DFT results

SnBiSbTe₄, 2D form, 2L, parallel orientation, Te eclipsing Te by WC (remark: doubtful) => CBM depth below vacuum 4.42 eV